| crystal | symmetry | theory | result | experimental value |
|---|---|---|---|---|
| O3 W1 | R3c, #161 | HSE | theoretical direct band gap 3.74 eV | O3 W1 (P21/c): smallest direct gap = 3.5 eV (direct optical gap, photoelectrochemical) |
| O12 U1 Y6 | R-3, #148 | r²SCAN | net spin moment 0.00 μB/atom | - |